DFT results

## reaction Ir(chd)* → Ir* + chd* on Ir(211), chd: 1,3-cyclohexadiene
harmonic transition-state theory on RPBE//rev-vdW-DF2 results
remark: the barrier may be far too high, as the path may not begin at the reactant's lowest pose; DFT didn't follow the whole path
base-10 logarithm of the forward reaction rate constant in s⁻¹ at 200 °C: 6.5
base-10 logarithm of the forward reaction rate constant in s⁻¹ at 300 °C: 7.8
base-10 logarithm of the forward reaction rate constant in s⁻¹ at 400 °C: 8.7
log10(k_rev/s⁻¹) at 300 °C, per site at unit coverages: 6.1

## the reaction HCHO* → CH2* + O* on Ru/Si-terminated CsCl-type RuSi(110)
harmonic transition-state theory on r²SCAN+rVV10//rev-vdW-DF2 results
remark: the same calculation in rev-vdW-DF2 missed its lab check on barriers
base-10 logarithm of the forward reaction rate constant in s⁻¹ at 200 °C: 4.8
base-10 logarithm of the forward reaction rate constant in s⁻¹ at 300 °C: 6.2
base-10 logarithm of the forward reaction rate constant in s⁻¹ at 400 °C: 7.3
log10(k_rev/s⁻¹) at 300 °C, per site at unit coverages: 0.7
log10 of the probability of reaction per surface impingement from the gas at 300 °C: -2.5

## CCHCHCHCHCC* + O* → CCCHCHCHCC* + OH* step on the (110) surface of Mo
harmonic transition-state theory on RPBE//rev-vdW-DF2 results
200 °C forward rate constant per site at unit coverages, log10(k/s⁻¹): -7.7
300 °C forward rate constant per site at unit coverages, log10(k/s⁻¹): -4.1
400 °C forward rate constant per site at unit coverages, log10(k/s⁻¹): -1.5
log10(k_rev/s⁻¹) at 300 °C, per site at unit coverages: 3.7

## surface reaction CH₃C(O)NCH_ads → CH₃C(O)NC_ads + H_ads on single-crystal Cu(111)
harmonic transition-state theory on optB88-vdW//rev-vdW-DF2 results
remark: the same calculation in rev-vdW-DF2 missed its lab check on barriers
base-10 logarithm of the forward reaction rate constant in s⁻¹ at 200 °C: 6.5
base-10 logarithm of the forward reaction rate constant in s⁻¹ at 300 °C: 7.9
base-10 logarithm of the forward reaction rate constant in s⁻¹ at 400 °C: 8.9
log10(k_rev/s⁻¹) at 300 °C, per site at unit coverages: 6.8

## reaction Ru(Me-amd)2(CO)2* + O* → Ru(Me-amd)2(CO)* + CO2* on Ru(10-15), Me-amd: N,N'-dimethylacetamidinate
harmonic transition-state theory on r²SCAN+rVV10//rev-vdW-DF2 results
remark: the same calculation in rev-vdW-DF2 missed its lab check on barriers; only an estimate, as no saddle converged
200 °C forward rate constant per site at unit coverages, log10(k/s⁻¹): -9.5
300 °C forward rate constant per site at unit coverages, log10(k/s⁻¹): -5.3
400 °C forward rate constant per site at unit coverages, log10(k/s⁻¹): -2.4
log10(k_rev/s⁻¹) at 300 °C, per site at unit coverages: -7.6

## splitting of chemisorbed SiI₄ into adsorbed SiI₃ and an iodine adatom on Si-terminated NiSi₂(111)
harmonic transition-state theory on RPBE//rev-vdW-DF2 results
remark: an adsorbate has partly split; the reactant is unbound in this method, so this means little
base-10 logarithm of the forward reaction rate constant in s⁻¹ at 200 °C: 12.6
base-10 logarithm of the forward reaction rate constant in s⁻¹ at 300 °C: 12.5
base-10 logarithm of the forward reaction rate constant in s⁻¹ at 400 °C: 12.5

## reaction NO* → N* + O* on Si-terminated ZrSi2(021) (axes c < a < b)
harmonic transition-state theory on r²SCAN+rVV10//rev-vdW-DF2 results
remark: the same calculation in rev-vdW-DF2 missed its lab check on barriers; the surface itself rearranges; no saddle was found on the path
base-10 logarithm of the forward reaction rate constant in s⁻¹ at 200 °C: 10.8
base-10 logarithm of the forward reaction rate constant in s⁻¹ at 300 °C: 11.3
base-10 logarithm of the forward reaction rate constant in s⁻¹ at 400 °C: 11.6

## splitting of chemisorbed SiBrI into adsorbed SiI and a bromine adatom on Si-terminated Mo₃Si(110)
harmonic transition-state theory on rev-vdW-DF2 results
remark: this method missed its lab check on barriers
base-10 logarithm of the forward reaction rate constant in s⁻¹ at 200 °C: 9.1
base-10 logarithm of the forward reaction rate constant in s⁻¹ at 300 °C: 9.8
base-10 logarithm of the forward reaction rate constant in s⁻¹ at 400 °C: 10.2
log10(k_rev/s⁻¹) at 300 °C, per site at unit coverages: 9.8

## reaction Al(CH3CH(CH2)CH3)(Cp)* → Al(CH3CH(CH2)CH3)* + (Cp)* on Al-terminated RuAl(100)
harmonic transition-state theory on RPBE//rev-vdW-DF2 results
base-10 logarithm of the forward reaction rate constant in s⁻¹ at 200 °C: 8.9
base-10 logarithm of the forward reaction rate constant in s⁻¹ at 300 °C: 9.8
base-10 logarithm of the forward reaction rate constant in s⁻¹ at 400 °C: 10.5
log10(k_rev/s⁻¹) at 300 °C, per site at unit coverages: 8.7

## surface reaction SiHCl₂(a) → SiCl₂(a) + H(a) on the Si termination of hexagonal MoSi₂(10-11)
harmonic transition-state theory on RPBE//rev-vdW-DF2 results
remark: the saddle is mainly another motion than the bond's breaking
base-10 logarithm of the forward reaction rate constant in s⁻¹ at 200 °C: 12.2
base-10 logarithm of the forward reaction rate constant in s⁻¹ at 300 °C: 12.2
base-10 logarithm of the forward reaction rate constant in s⁻¹ at 400 °C: 12.2
log10(k_rev/s⁻¹) at 300 °C, per site at unit coverages: 6.2

## CH₃N(CH)CHCN(CH₂)CH₃* + O* → CH₃N(C)CHCN(CH₂)CH₃* + OH* step on the (0001) surface of Co
harmonic transition-state theory on r²SCAN+rVV10//rev-vdW-DF2 results
remark: the same calculation in rev-vdW-DF2 missed its lab check on barriers; its magnetic state may differ from rev-vdW-DF2's; close to its periodic image, so may depend on the cell's size
200 °C forward rate constant per site at unit coverages, log10(k/s⁻¹): 0.9
300 °C forward rate constant per site at unit coverages, log10(k/s⁻¹): 3.0
400 °C forward rate constant per site at unit coverages, log10(k/s⁻¹): 4.6
log10(k_rev/s⁻¹) at 300 °C, per site at unit coverages: 1.3

## elementary step CF₃CO* → CF₃* + CO* on Rh(111) at an O precoverage of 6.0 nm⁻², surface cell area 1.01 nm²
harmonic transition-state theory on RPBE//rev-vdW-DF2 results
remark: the layer rearranges into a higher form than its reference, and a lower one may exist
base-10 logarithm of the forward reaction rate constant in s⁻¹ at 200 °C: -0.6
base-10 logarithm of the forward reaction rate constant in s⁻¹ at 300 °C: 2.0
base-10 logarithm of the forward reaction rate constant in s⁻¹ at 400 °C: 3.9
log10(k_rev/s⁻¹) at 300 °C, per site at unit coverages: -8.1

## Ta(cyclo[CCHCHCHCH])* → Ta* + cyclo[CCHCHCHCH]* on Al-terminated Al₃Ta(110)
harmonic transition-state theory on r²SCAN+rVV10//rev-vdW-DF2 results
remark: the same calculation in rev-vdW-DF2 missed its lab check on barriers; only an estimate, as no saddle converged
base-10 logarithm of the forward reaction rate constant in s⁻¹ at 200 °C: -16.9
base-10 logarithm of the forward reaction rate constant in s⁻¹ at 300 °C: -11.6
base-10 logarithm of the forward reaction rate constant in s⁻¹ at 400 °C: -7.9
log10(k_rev/s⁻¹) at 300 °C, per site at unit coverages: 9.3

## the reaction Ti(CH3)* → Ti* + CH3* on Al-terminated Al3Ti(110)
harmonic transition-state theory on r²SCAN+rVV10//rev-vdW-DF2 results
remark: the same calculation in rev-vdW-DF2 missed its lab check on barriers
base-10 logarithm of the forward reaction rate constant in s⁻¹ at 200 °C: 3.0
base-10 logarithm of the forward reaction rate constant in s⁻¹ at 300 °C: 4.7
base-10 logarithm of the forward reaction rate constant in s⁻¹ at 400 °C: 6.0
log10(k_rev/s⁻¹) at 300 °C, per site at unit coverages: 9.7

## loss of one H atom from adsorbed (CH₃)₃CNH₂ to the N/Ti-terminated TiN(100) surface, leaving (CH₃)₃CNH* and H*
harmonic transition-state theory on r²SCAN+rVV10//rev-vdW-DF2 results
remark: the same calculation in rev-vdW-DF2 missed its lab check on barriers
base-10 logarithm of the forward reaction rate constant in s⁻¹ at 200 °C: 3.1
base-10 logarithm of the forward reaction rate constant in s⁻¹ at 300 °C: 4.8
base-10 logarithm of the forward reaction rate constant in s⁻¹ at 400 °C: 5.9
log10(k_rev/s⁻¹) at 300 °C, per site at unit coverages: 7.3
log10 of the probability of reaction per surface impingement from the gas at 300 °C: -2.4

## CH₃C(C)CH₂* + O* → CH₃C(C)CH* + OH* step on the (110) surface of W
harmonic transition-state theory on r²SCAN+rVV10//rev-vdW-DF2 results
remark: the same calculation in rev-vdW-DF2 missed its lab check on barriers
200 °C forward rate constant per site at unit coverages, log10(k/s⁻¹): 0.0
300 °C forward rate constant per site at unit coverages, log10(k/s⁻¹): 2.3
400 °C forward rate constant per site at unit coverages, log10(k/s⁻¹): 3.9
log10(k_rev/s⁻¹) at 300 °C, per site at unit coverages: 7.0

## the reaction MoN(PF3)* → Mo(PF3)* + N* on Mo/N-terminated β-Mo2N(001)
harmonic transition-state theory on optB88-vdW//rev-vdW-DF2 results
remark: the same calculation in rev-vdW-DF2 missed its lab check on barriers
base-10 logarithm of the forward reaction rate constant in s⁻¹ at 200 °C: 4.4
base-10 logarithm of the forward reaction rate constant in s⁻¹ at 300 °C: 5.8
base-10 logarithm of the forward reaction rate constant in s⁻¹ at 400 °C: 6.8
log10(k_rev/s⁻¹) at 300 °C, per site at unit coverages: 7.8

## SiI₂OC(CH₃)(CHC(CH₃)(O))_ads → acac_ads + SiI₂_ads on IrSi(011) (Si termination, b < a < c), acac: acetylacetonate
harmonic transition-state theory on r²SCAN+rVV10//rev-vdW-DF2 results
remark: the same calculation in rev-vdW-DF2 missed its lab check on barriers
base-10 logarithm of the forward reaction rate constant in s⁻¹ at 200 °C: 0.2
base-10 logarithm of the forward reaction rate constant in s⁻¹ at 300 °C: 2.8
base-10 logarithm of the forward reaction rate constant in s⁻¹ at 400 °C: 4.6
log10(k_rev/s⁻¹) at 300 °C, per site at unit coverages: 2.3

## the reaction HCN* → CH* + N* on Al/Ir-terminated IrAl(110)
harmonic transition-state theory on rev-vdW-DF2 results
remark: this method missed its lab check on barriers
base-10 logarithm of the forward reaction rate constant in s⁻¹ at 200 °C: -1.6
base-10 logarithm of the forward reaction rate constant in s⁻¹ at 300 °C: 0.9
base-10 logarithm of the forward reaction rate constant in s⁻¹ at 400 °C: 2.7
log10(k_rev/s⁻¹) at 300 °C, per site at unit coverages: 3.8
log10 of the probability of reaction per surface impingement from the gas at 300 °C: -5.3

## reaction Ti(CH3)* + H* → Ti* + CH4* on Al-terminated γ-TiAl(110)
harmonic transition-state theory on optB88-vdW//rev-vdW-DF2 results
remark: the same calculation in rev-vdW-DF2 missed its lab check on barriers; the saddle is only one stage's, and another may be higher; DFT didn't follow the whole path
200 °C forward rate constant per site at unit coverages, log10(k/s⁻¹): 4.2
300 °C forward rate constant per site at unit coverages, log10(k/s⁻¹): 5.9
400 °C forward rate constant per site at unit coverages, log10(k/s⁻¹): 7.1
log10(k_rev/s⁻¹) at 300 °C, per site at unit coverages: 8.4

## the reaction Cu(acac)2* → Cu(acac)* + acac* on Al-terminated θ-CuAl2(001) precovered with 21.9 Cu per nm², 1.83 nm² cell, acac: acetylacetonate
harmonic transition-state theory on RPBE//rev-vdW-DF2 results
remark: the surface itself rearranges; the layer rearranges into a lower form than its reference; an adsorbed state may be short-lived; it may split as it lands; the barrier may be far too high, as the path may not begin at the reactant's lowest pose; counts from the reactant's rearranged layer; the layer is metastable; may be too fast, as any rise to the separated fragments isn't counted
base-10 logarithm of the forward reaction rate constant in s⁻¹ at 200 °C: 13.0
base-10 logarithm of the forward reaction rate constant in s⁻¹ at 300 °C: 13.1
base-10 logarithm of the forward reaction rate constant in s⁻¹ at 400 °C: 13.1

## SiBr_ads + H_ads -> HBr_ads + Si_ads on t-WSi₂(112) (Si-terminated)
harmonic transition-state theory on r²SCAN+rVV10//rev-vdW-DF2 results
remark: the same calculation in rev-vdW-DF2 missed its lab check on barriers
200 °C forward rate constant per site at unit coverages, log10(k/s⁻¹): -3.6
300 °C forward rate constant per site at unit coverages, log10(k/s⁻¹): -0.6
400 °C forward rate constant per site at unit coverages, log10(k/s⁻¹): 1.5
log10(k_rev/s⁻¹) at 300 °C, per site at unit coverages: 11.4

## the reaction TaH3(cyclo[CCHCHCHCH])(Cp)* → TaH3(Cp)* + cyclo[CCHCHCHCH]* on Si-terminated TaSi2(10-12)
harmonic transition-state theory on optB88-vdW//rev-vdW-DF2 results
remark: the same calculation in rev-vdW-DF2 missed its lab check on barriers; the barrier may be too low, as DFT didn't follow the whole path
base-10 logarithm of the forward reaction rate constant in s⁻¹ at 200 °C: 7.1
base-10 logarithm of the forward reaction rate constant in s⁻¹ at 300 °C: 8.2
base-10 logarithm of the forward reaction rate constant in s⁻¹ at 400 °C: 9.0

## surface reaction SiH₃SiH₂(ads) → SiH₃(ads) + SiH₂(ads) on Co/Si-terminated CoSi(100) with preadsorbed Si at a coverage of 12.8 nm⁻², surface cell area 1.17 nm²
harmonic transition-state theory on RPBE//rev-vdW-DF2 results
base-10 logarithm of the forward reaction rate constant in s⁻¹ at 200 °C: 0.1
base-10 logarithm of the forward reaction rate constant in s⁻¹ at 300 °C: 2.2
base-10 logarithm of the forward reaction rate constant in s⁻¹ at 400 °C: 3.6
log10(k_rev/s⁻¹) at 300 °C, per site at unit coverages: 0.6

## the reaction SiF3* → SiF2* + F* on Si-terminated NbSi2(10-12)
harmonic transition-state theory on r²SCAN+rVV10//rev-vdW-DF2 results
remark: the same calculation in rev-vdW-DF2 missed its lab check on barriers
base-10 logarithm of the forward reaction rate constant in s⁻¹ at 200 °C: 10.3
base-10 logarithm of the forward reaction rate constant in s⁻¹ at 300 °C: 10.6
base-10 logarithm of the forward reaction rate constant in s⁻¹ at 400 °C: 10.9
log10(k_rev/s⁻¹) at 300 °C, per site at unit coverages: 12.8

## reaction Rh(acac)2* → Rh(CH3C(O)CC(CH3)O)(acac)* + H* on Al/Rh-terminated RhAl(110), acac: acetylacetonate
harmonic transition-state theory on rev-vdW-DF2 results
remark: this method missed its lab check on barriers; the barrier may be far too high, as the path may not begin at the reactant's lowest pose
base-10 logarithm of the forward reaction rate constant in s⁻¹ at 200 °C: 5.8
base-10 logarithm of the forward reaction rate constant in s⁻¹ at 300 °C: 7.4
base-10 logarithm of the forward reaction rate constant in s⁻¹ at 400 °C: 8.5
log10(k_rev/s⁻¹) at 300 °C, per site at unit coverages: 2.3

## reaction Ta(N(CH3)2)2(NH3)* → Ta(N(CH3)2)2(NH2)* + H* on N-terminated ε-TaN(10-11)
harmonic transition-state theory on optB88-vdW//rev-vdW-DF2 results
remark: the same calculation in rev-vdW-DF2 missed its lab check on barriers
base-10 logarithm of the forward reaction rate constant in s⁻¹ at 200 °C: 6.6
base-10 logarithm of the forward reaction rate constant in s⁻¹ at 300 °C: 7.6
base-10 logarithm of the forward reaction rate constant in s⁻¹ at 400 °C: 8.3
log10(k_rev/s⁻¹) at 300 °C, per site at unit coverages: -5.1

## Ni(CH₂CHCH₂)₂* + O* → Ni(CH₂CHCH₂)(CH₂CHCH)* + OH* step on the (111) surface of Ni
harmonic transition-state theory on rev-vdW-DF2 results
remark: this method missed its lab check on barriers
200 °C forward rate constant per site at unit coverages, log10(k/s⁻¹): 3.3
300 °C forward rate constant per site at unit coverages, log10(k/s⁻¹): 5.0
400 °C forward rate constant per site at unit coverages, log10(k/s⁻¹): 6.3
log10(k_rev/s⁻¹) at 300 °C, per site at unit coverages: 2.1